Computed values

Task: estimate the MACE-MPA-0 (machine-learned potential) result for NbTiO₄ (niobium titanium oxide) in P4/mmm (+0.8% uniaxial strain along [001]).
Answer: ΔE vs. the undeformed cell 0.936 meV/atom and uniaxial stress (+ tensile, − compressive) 3.676 GPa

Task: estimate the DFT-LDA result for B₂NP in R3m (+2% biaxial strain in the (0001) plane).
Answer: ΔE vs. the undeformed cell 11.09 meV/atom and average of the two in-plane principal stresses (tension taken as positive) 9.950 GPa

Q: What does DFT (PBE) give for In₂GaAlO₆ (indium gallium aluminum oxide) in Cm (+0.8% uniaxial strain along [010])?
A: The ΔE vs. the undeformed cell is 0.365 meV/atom and the uniaxial stress (+ tensile, − compressive) is 1.383 GPa.

Task: estimate the MACE-MPA-0 (machine-learned potential) result for double perovskite La₂CrFeO₆ in R-3 (-3% uniaxial strain along [0001], other dimensions held) (remark: not the ground state).
Answer: ΔE vs. the undeformed cell 8.705 meV/atom and uniaxial stress (+ tensile, − compressive) -7.541 GPa

Task: estimate the DFT (PBEsol) result for SnSiO4 in C2 (-0.75% uniaxial strain along [010]).
Answer: ΔE vs. the undeformed cell 0.159 meV/atom and uniaxial stress (+ tensile, − compressive) -0.239 GPa

Task: estimate the DFT (PBEsol) result for ordered Sn₀.₃₇₅Ge₀.₆₂₅ in P3m1 (-0.5% biaxial strain in the (0001) plane).
Answer: ΔE vs. the undeformed cell 0.654 meV/atom and average of the two in-plane principal stresses (tension taken as positive) -0.655 GPa

Q: What does PET-OMat-S (machine-learned potential) give for MnFeNi₆ intermetallic in P4/mmm (-1.6% biaxial strain in the (001) plane)?
A: The ΔE vs. the undeformed cell is 4.397 meV/atom and the average of the two in-plane principal stresses (tension taken as positive) is -4.101 GPa.

Q: What does PET-OMat-S (machine-learned potential) give for PtNiGeSi in Pm (-1% biaxial strain in the (010) plane)?
A: The ΔE vs. the undeformed cell is 1.595 meV/atom and the average of the two in-plane principal stresses (tension taken as positive) is -1.732 GPa.